Computed values

When the recoil ejection of HfCl from the surface of reconstructed bare m-HfO2 (001), with O swapped for 2 Cl at 2.8 nm⁻² (kick away from the surface along its normal, on HfCl as a whole incl. bridging ligands, 4 Hf-O, 1 Hf-Cl and 1 Cl-Hf anchoring bonds, Hf 3.39 Å below the topmost atom, 1.06 nm² cell, 0 K) is calculated with RPBE on r2SCAN geometries (remark: not checked against measurements), the E_removal (neutral HfCl to infinite separation, unrelaxed) is 18.31 eV.

We ran r2SCAN+rVV10 on r2SCAN geometries on the recoil ejection of Si(OH) from the surface of Si0.5Ge0.5(100), with OH on each dimer's Si and H on its Ge, on alternate sides of the row (kick along the outward normal to the group Si(OH) as a whole, which has 3 Si-Ge bonds to the surface and whose Si lies 2.10 Å below the highest atom, 1.22 nm² cell at 0 K) (remark: not checked against measurements) and found that its E_removal (neutral Si(OH) to infinite separation, unrelaxed) is 5.90 eV.

When the recoil ejection of W from the surface of initially adsorbate-free W(110) slab with O added at an areal density of 10.6 nm⁻² (kick along the outward normal to W, 10 W-W and 3 W-O bonds to the surface, 1.16 Å below the highest atom, 0.85 nm² cell at 0 K) is calculated with PBEsol on r2SCAN geometries (remark: the same calculation in r2SCAN missed its lab check on differences between elements' cohesive energies; the free atom's calculated spin isn't the real one's), the energy required to fully detach neutral W without re-optimisation of any atomic positions is 13.78 eV.

We ran r2SCAN meta-GGA on the recoil ejection of TiO2 from the surface of clean TiN(100) surface after addition of 5.6 O/nm² (outward normal recoil on the TiO2 moiety as a whole, bridging ligands shared with neighbours included, surface coordination 2 Ti-N/2 O-Ti, Ti 1.04 Å down from the highest atom, 0.71 nm² surface cell, 0 K) (remark: not checked against measurements) and found that its E_removal (neutral TiO2 to infinite separation, unrelaxed) is 11.85 eV.